r2SCAN+rVV10 predicts that C14H24Si2 (C2/m) has an energy above hull of 114 meV/atom, a cohesive energy of 4.45 eV/atom and a density of 1.09 g/cm³.